Calculated properties

With HSE06, we obtain for a regular Si-Si bond with added NH near the interface of nitrided SiO2 on Si(001) (d_int = 1.2 Å (in Si, from interface #1)) (remark: one site in one model) a net spin magnetic moment in charge state -1 of 1 μ_B and a maximum Hirshfeld spin moment on a single atom (Si), charge state -1 of 0.40 μ_B. Calculations on C at an interstitial site near the interface between (11-20)-oriented 4H-SiC and its SiO2 overlayer (0.9 Å into the amorphous SiO2 from interface 1, bonded to 1 C + 1 O at charge +2, bonded to 1 O at charge -2) with HSE06 (remark: one site in one model; the defect moves or rebonds away from this site) yield a net spin magnetic moment in charge state 0 of 0.00 μ_B, a length of the shortest bond formed by the C atom, with O, charge state 0 of 1.193 Å and an intrinsic atomic orbital charge, C atom, q = 0 of 0.56 e. Calculations on the oxygen vacancy with 2 neighboring O replaced by 2 N near the interface between amorphous SiO2 and amorphous InGaZnO4 (model 2) (0.5 Å into the a-InGaZnO4 from interface 2) with HSE06 (remark: one site in one model; the defect moves or rebonds away from this site) yield a net spin magnetic moment in charge state -1 of 1 μ_B and a maximum Hirshfeld spin moment on a single atom (N), charge state -1 of 0.77 μ_B. Calculations on N substituting for O, with H added, near the a-HfO2/a-In3GaZn2O8 interface (6.4 Å into the a-In3GaZn2O8 from interface 1) with HSE06 (remark: one site in one model; the passivant doesn't stay bonded at the defect) yield a net spin magnetic moment in charge state +4 of 2 μ_B and a maximum Hirshfeld spin moment on a single atom (N), charge state +4 of 1.07 μ_B. With HSE06, we obtain for V_O with H and F added, near the amorphous Al2O3/amorphous InGaZnO4 interface (1.5 Å into the a-InGaZnO4 from interface 1) (remark: one site in one model) a net spin magnetic moment in charge state +2 of 0.00 μ_B. With HSE06, we obtain for a single S interstitial in the interior of a freestanding, 2% biaxially compressed 2H-MoS2 monolayer (remark: the same atoms are lower as another defect; such sites, shapes and spins missed their lab check) a spin magnetic moment per supercell, charge state +2 of 0.0 μ_B, a spin magnetic moment per supercell, charge state +1 of 1 μ_B, a spin magnetic moment per supercell, charge state 0 of 0.0 μ_B and a spin magnetic moment per supercell, charge state -1 of 3 μ_B. Calculations on V_O plus 2 N replacing 2 neighboring O, near the a-Al2O3/a-InGaZn4O7 heterointerface (0.1 Å into the a-Al2O3 from interface 1) with HSE06 (remark: one site in one model; the defect moves or rebonds away from this site) yield a net spin magnetic moment in charge state +2 of 0.00 μ_B.